ωB97M-V//r2SCAN+rVV10 with a CCSD(T) cluster correction predicts that the etch step (*O)3Si(OH) + COF2(g) → (*O)3SiF + COF(OH)(g) (COF2 replacing OH) on OH-covered SiO2 (101) surface (α-cristobalite model) with 4.9 (Si-O)3Si-OH groups per nm² (1.63 nm² supercell) (remark: r2SCAN+rVV10 missed its lab check on barriers) has an activation barrier (from the adsorbed state) of 1.42 eV, a transition-state energy (relative to the separated reactants) of 1.00 eV and a reverse barrier (from the adsorbed products) of 2.41 eV.

optB88-vdW//rev-vdW-DF2 gives the reaction Si2H6* → 2 SiH3* on Mo(110) precovered with 10.7 O per nm² (1.12 nm² cell) (remark: the same calculation in rev-vdW-DF2 missed its lab check on clean surfaces' barriers; the layer has a lower arrangement that the search missed; the layer rearranges into a higher form than its reference, and a lower one may exist) an energy of the transition state relative to the gas-phase reactant of -0.34 eV.

GGA-PBEsol gives CaZnSi [P63/mmc, #194] (r2SCAN-relaxed structure) a ballistic conductance per area (across the (0001) plane) of 0.126 ×10¹⁵ S/m², a ballistic conductance per area (across the (10-10) plane) of 0.123 ×10¹⁵ S/m², a ballistic conductance per area (across the (11-20) plane) of 0.124 ×10¹⁵ S/m² and a ballistic conductance per area (across the (10-11) plane) of 0.126 ×10¹⁵ S/m².

r2SCAN+rVV10 gives the reaction Ge2H6(g) → GeH3* + GeH3* (dissociative adsorption) at neighbouring atoms of two dimers in one row (bare Si and bare Si) on otherwise hydrogen-terminated Si(001) 2x1 surface (2.36 nm² supercell) a length of the new Ge-Si bond in the product (shorter of two) of 2.38 Å and a length of the new Ge-Si bond in the product (longer of two) of 2.38 Å.

HISS gives N on O's site in amorphous In-Ga-Zn oxide (In:Ga:Zn = 4:2:3) (at an O site originally bonded to In at 2.05 Å, In at 2.10 Å, In at 2.11 Å) (remark: a learned potential made the glass; not checked against measurements, and a related check on crystals missed; one site in one model) a reaction energy of filling the O vacancy (negative if favourable) (from ½N2, charge 0 when empty and -1 when filled, Fermi level at the conduction band minimum) of 0.81 eV and a reaction energy of filling the O vacancy (negative if favourable) (from ½N2, charge +2 when empty and -1 when filled, Fermi level at the conduction band minimum) of -0.51 eV.

PBEsol on r2SCAN geometries gives interstitially incorporated Cu in amorphous AlN (Fermi level at the middle of the band gap) (remark: not checked against measurements; a learned potential made the glass) a most stable charge state of 1 e.

r²SCAN predicts that a Ga atom (bonded to 5 O; to 4 O without the defect; 2.69 Å from the defect) at an O vacancy (charge 0; the missing O was bonded to 1 Ga and 2 Zn; nearest metals Ga at 1.5 Å, Zn at 1.7 Å, Zn at 1.9 Å, Ga at 2.7 Å and Ga at 2.7 Å) in amorphous InGaZnO4 (cooled at 270 K/ps) (remark: not checked against measurements; a learned potential made the glass; includes a lasting rearrangement of the glass; with the core hole its sign may differ) has an initial-state Ga 1s binding-energy shift (relative to its element's mean in the defect-free film) of 0.13 eV and an initial-state Ga 1s binding-energy shift (relative to the same atom without the defect) of 0.00 eV.

DD-PBE0 gives interstitial molecular O2 in amorphous indium zinc oxide (In:Zn = 1:5) (at a site beside a void where it rests at charge 0 as a triplet O2 molecule, with O bonded to In at 2.62 Å, and O bonded to Zn at 2.44 Å) (remark: a learned potential made the glass; not checked against measurements, and a related check on crystals missed; one site in one model; includes a lasting rearrangement of the glass) an effective correlation energy U of 1.02 eV.

HSE06 ΔSCF on r2SCAN geometries predicts that the amorphous oxide of In and Ga in the atomic ratio 2:1 (defect-free, melt-quenched sample 2) (remark: such values missed their lab check; a learned potential made the glass) has a change in the mean binding-energy difference O 1s less In 3d (relative to crystalline In2O3) of -0.03 eV and a change in the mean binding-energy difference O 1s less Ga 2p (relative to crystalline β-Ga2O3) of -0.39 eV.

r2SCAN on HSE06 geometries predicts that the H–C complex (H(i)–C(O)) in ordered Hf0.5Zr0.5O2 [Pc, #7] (polar orthorhombic phase, alternating Hf/Zr (001) layers, charge state 0, S = 1/2, O site coordinated by 2 Hf and 1 Zr (average distance 2.11 Å), approximately C1 symmetry) (remark: this charge is never the stable one) has a net spin on all the C atoms of 0.65 electrons, a net spin on all the H atoms of 0.06 electrons, a net spin on all the Hf atoms of 0.06 electrons, a net spin on all the O atoms of 0.18 electrons and a net spin on all the Zr atoms of 0.05 electrons.

r2SCAN-D4//ωB97X-D3(BJ) predicts that the gas-phase ion-pair formation e⁻ + Pt(CO)2(NCMe) → Pt(CO)2⁻ + MeCN⁺ + e⁻ (NCMe: acetonitrile) (remark: not checked against measurements) has a thermochemical threshold energy at 0 K of 11.03 eV.

r2SCAN ΔSCF on r2SCAN+rVV10 geometries gives an N atom (bonded to H, N and C, and to W of the surface) of intact adsorbed 1,2,4-triazole on bare W(110) (coverage 0.88 per nm²) (remark: not checked against measurements) a core-level N 1s binding-energy shift (relative to N bonded to H, C and N in gaseous triazole, after adding the adsorbate-free surface's work function) of -2.21 eV, an initial-state part of the N 1s shift (relative to N bonded to H, C and N in gaseous triazole, after adding the adsorbate-free surface's work function) of 0.97 eV and a final-state (screening) part of the N 1s shift (relative to N bonded to H, C and N in gaseous triazole, after adding the adsorbate-free surface's work function) of -3.18 eV.

LC-ωPBE gives an Al dangling bond (backed by three N) near the interface of Si3N4 on the polar faces of Al0.25Ga0.75N (0.7 Å into the Al0.25Ga0.75N from interface 1, the metal face, (0001), of Al0.25Ga0.75N against Si3N4, total charge 0, reaction: Al• + H2 → Al-H + H) (remark: one path at one site in one model; the H2 is bound to the site; the released atom ends up bonded, not free; not checked against measurements) an energy of the initial state relative to the neutral dangling bond alone and H2 in the gas of 0.61 eV, an energy of the transition state relative to the neutral dangling bond alone and H2 in the gas of 1.10 eV, an energy of the final state relative to the neutral dangling bond alone and H2 in the gas of -0.17 eV and a reaction energy from separated reactants to separated products of 0.78 eV.

optB88-vdW//rev-vdW-DF2 gives the step in which adsorbed CCHCHCCHO and adsorbed O react to give adsorbed CCHCHCCO and adsorbed OH on Rh(211) (remark: not checked against measurements) a reaction energy (each species adsorbed separately) of -0.14 eV.

LDA gives a rutile cell of 8 TiO2 formula units with substitution of 1 Al for Ti and 1 F for O (most energetically favorable configuration examined, (001) film with 0% biaxial misfit strain, symmetry Cm, ideal rutile parent-cell axes a ≤ b, constant-strain monodomain response at 0 K) (remark: the same calculation in r2SCAN+rVV10 missed its lab check; undoped rutile TiO2 comes out much too soft) a permittivity between fields of ±1 MV/cm (normal to the film) of 108, a polarization induced by 1 MV/cm (normal to the film, in the stiffer sense) of 9.15 μC/cm² and an energy density stored at 1 MV/cm (normal to the film, in the stiffer sense) of 4.37 J/cm³.

transition-state theory on r2SCAN+rVV10 gives the reaction BCl3 → BCl2* + Cl* on amorphous HfO2 with 6.7 OH per nm² (1.19 nm² cell, gas at 10 Pa) (remark: this method missed its lab check on sticking probabilities; includes a surface proton's move; one patch of a glass that a learned potential made; other bonds change too; the product can fall back, so it assumes a further step that takes 1 s) a log10 of the net rate per site in s⁻¹, ignoring competing reactions (150 °C) of -0.4, a log10 of the net rate per site in s⁻¹, ignoring competing reactions (250 °C) of -0.2, a log10 of the net rate per site in s⁻¹, ignoring competing reactions (350 °C) of -0.1 and a log10 of the net rate per site in s⁻¹, ignoring competing reactions (450 °C) of 0.0.